Simulation summary

r2SCAN+rVV10 predicts that rhombohedral K4Ce3AgS8 (R-3m, no. 166) has a mean Bader effective charge QB of K of 0.80 e, a mean Bader effective charge QB of Ag of 0.50 e, a mean Bader effective charge QB of Ce of 1.96 e and a mean Bader effective charge QB of S of -1.20 e.
r2SCAN meta-GGA predicts that tetragonal Ni5SbP (P4/mmm, no. 123) has a CIELAB chroma of 6.
HSE06 with spin–orbit coupling gives the interface of In0.375Al0.3125Ga0.3125P with GaAsP (P content 43.75%), coherently strained to (001)-oriented GaAs an Ec(GaAs0.5625P0.4375) - Ec(In0.375Al0.3125Ga0.3125P) of 0.008 eV.
r2SCAN meta-GGA predicts that tetragonal YScZn (I4mm, no. 107) has a principal EFG component Vzz at the Zn site of -0.88 ×10²¹ V/m², an asymmetry parameter of the electric field gradient at Zn of 0.55, a Zn quadrupolar coupling magnitude of 2.59 MHz and a highest Zn NQR frequency of 0.738 MHz.
r2SCAN meta-GGA predicts that the neutral point defect V(Si) in orthorhombic Al2SiO4F2 (Pnma, no. 62) (Si-rich) has a change in total magnetic moment of 2 Bohr magnetons.
r2SCAN meta-GGA predicts that Sr2Au6ZnSi (R-3m) has a principal EFG component Vzz at the Au site of -23.2 ×10²¹ V/m² and an asymmetry parameter of the electric field gradient at Au of 0.33.
r2SCAN with spin–orbit coupling predicts that MnAuAsO (P4/nmm) has an orbital magnetic moment of manganese with spins along c of -0.006 Bohr magnetons, an orbital magnetic moment of arsenic with spins along c of 0.004 Bohr magnetons, an orbital moment μL of Mn with magnetisation parallel to [110] of 0.003 Bohr magnetons, an orbital moment μL of Au with magnetisation parallel to [110] of 0.015 Bohr magnetons and an orbital moment μL of As with magnetisation parallel to [110] of 0.002 Bohr magnetons.
r2SCAN meta-GGA gives tetragonal Y2Ni3PtGe4 (P-4m2, no. 115) a principal EFG component Vzz at the Pt site of -8.36 ×10²¹ V/m² and an asymmetry parameter of the electric field gradient at Pt of 0.00.
r2SCAN with spin–orbit coupling gives α-molybdenum trichloride a Mo orbital magnetic moment (spin quantization axis along [1 0 −0.01]) of -0.048 Bohr magnetons.
Experimentally, SmS (Fm-3m) has a = 5.97 Å (rocksalt, semiconducting phase). GGA-PBEsol gives NaCl-type samarium monosulfide (4f electrons in the valence) an a of 5.694 Å.
r2SCAN with HSE06 band edges gives the point defect Zr(Sc) in monoclinic YScO2Se (P2_1/m, no. 11) (in the growth that favours it most) (remark: further charges may be stable) a defect formation energy E^f for a mid-gap Fermi level of -0.41 eV.
r2SCAN meta-GGA predicts that orthorhombic Sc2Mg5Zr (Amm2, no. 38) has an antiferromagnetic transition temperature of 38 K.
HSE06 with spin–orbit coupling predicts that electron carriers in orthorhombic BiSbS3 (Pnma, no. 62) has a Seebeck coefficient S at room temperature and doping concentration 1e+21 cm⁻³ of -8 μV/K.
r2SCAN meta-GGA predicts that 197Au Mössbauer spectroscopy of monoclinic La8AuIn2 (C2/m, no. 12) has an Au quadrupole splitting of 1.25 mm/s, a principal EFG component Vzz at the Au site of 11.5 ×10²¹ V/m² and an asymmetry parameter of the electric field gradient at Au of 0.38.
r2SCAN meta-GGA predicts that hexagonal Hf3RhIr2Al3 (P-62m, no. 189) has a principal EFG component Vzz at the Hf site of 15.1 ×10²¹ V/m², an asymmetry parameter of the electric field gradient at Hf of 0.03, a Hf quadrupolar coupling magnitude of 1234 MHz and a highest Hf NQR frequency of 264 MHz.
r2SCAN meta-GGA gives orthorhombic Y4C2Bi (Cmcm, no. 63) a hull distance of 4 meV per atom, a crystal binding energy relative to isolated atoms of 5.49 eV per atom, a DOS at the Fermi level of 0.18 per eV per atom, a γ_band of 3.01 mJ/(mol K²), a density of 6.32 g/cm³ and a SOC-corrected formation energy of -0.624 eV per atom.
r2SCAN meta-GGA gives orthorhombic La2AgAl5 (Cmcm, no. 63) a universal anisotropy index A^U of 0.59.
r2SCAN meta-GGA predicts that tetragonal Ti2PtIn (P4/mmm, no. 123) has a principal EFG component Vzz at the Pt site of -25.4 ×10²¹ V/m² and an asymmetry parameter of the electric field gradient at Pt of 0.00.
r2SCAN with spin–orbit coupling gives orthorhombic V3Ni4Si4 (Immm, no. 71) a MAE density of 0.092 MJ/m³ and an anisotropy energy E_ani of 0.026 meV per magnetic atom.
r2SCAN meta-GGA predicts that 193Ir Mössbauer spectroscopy of tetragonal Ni2IrSn (P4/mmm, no. 123) has an Ir quadrupole splitting of -2.68 mm/s, a principal EFG component Vzz at the Ir site of -17.4 ×10²¹ V/m² and an asymmetry parameter of the electric field gradient at Ir of 0.00.
r2SCAN with HSE06 band edges gives the point defect Mn(Sn) in trigonal AlSnSbO6 (P-31c, no. 163) (in the growth that favours it most) (remark: further charges may be stable) a formation energy at the VBM for charge state +1 of 0.63 eV and a formation energy at the VBM for charge state 0 of 1.52 eV.
r2SCAN meta-GGA gives monoclinic Ba8CuIn2 (C2/m, no. 12) an In quadrupolar coupling magnitude of 124 MHz and a highest In NQR frequency of 19.2 MHz.
r2SCAN meta-GGA predicts that rhombohedral Cs2Li2ZnF6 (R-3m, no. 166) has a Li quadrupolar coupling magnitude of 0.389 MHz, a highest Li NQR frequency of 0.195 MHz, a principal EFG component Vzz at the Zn site of 0.007 ×10²¹ V/m², an asymmetry parameter of the electric field gradient at Zn of 0.00, a Zn quadrupolar coupling magnitude of 0.022 MHz and a highest Zn NQR frequency of 0.007 MHz.
r2SCAN meta-GGA gives α-copper pyroarsenate (at 300 K) a lattice contribution to the thermal conductivity along a within one grain of size 100 nm of 1.4 W m-1 K-1, a κL along b in a single 100 nm grain of 2.3 W m-1 K-1 and a phonon thermal conductivity in the c direction inside one 100 nm grain of 1.8 W m-1 K-1.